an O vacancy with 2 N in place of 2 O beside it near the interface of amorphous Al2O3 on β-Ga2O3(-201), 1.1 Å into the amorphous Al2O3 from interface 1 | r2SCAN meta-GGA (remark: one site in one model; one charge is only metastable; the defect moves or rebonds away from this site; includes a wider rearrangement of the stack; the same calculation in HSE06 missed its lab check) | (0/-1) trap energy level above the β-Ga2O3 valence band (E_T − E_V): 4.89 eV | (0/-2) trap energy level above the β-Ga2O3 valence band (E_T − E_V): 4.38 eV
Ga vacancy with added H near the interface of amorphous SiO2 on β-Ga2O3(-201), β-Ga2O3, d = 2.5 Å from interface 1 | HISS (remark: one site in one model; a metastable level in HSE06; includes a wider rearrangement of the stack; the same calculation in HSE06 missed its lab check) | (0/-1) trap energy level above the β-Ga2O3 valence band (E_T − E_V): 3.31 eV